crystal; method; remark; ΔrE for separately adsorbed species [eV]
surface dissociation step CH3NH* + * → CH2NH* + H* on Ni/Si-terminated NiSi(111); RPBE//rev-vdW-DF2; not checked against measurements; -0.20
reaction Al(CH3CH(CH2)CH3)2(EtCp)* → Al(CH3CH(CH2)CH3)2* + (EtCp)* on Al/Ir-terminated IrAl(110); rev-vdW-DF2; this method puts whole depositions too far uphill; -0.14